Computed values

Crystal; System; Functional; Remark; Quadrupole coupling C_Q of ¹⁷O [MHz]; Field-gradient asymmetry η
amorphous-phase InGaZnO₄; "O atom (bonded to 2 In and 1 Ga; 2.83 Å from the defect) at an O vacancy holding two H (charge 0; as two H on metals; the missing O was bonded to 1 In, 1 Ga and 1 Zn; nearest metals Ga at 1.8 Å, Zn at 2.2 Å, In at 2.3 Å, Zn at 2.8 Å and Ga at 3.6 Å)"; r²SCAN; "such values missed their lab check; a learned potential made the glass; includes a lasting rearrangement of the glass"; 4.74; 0.37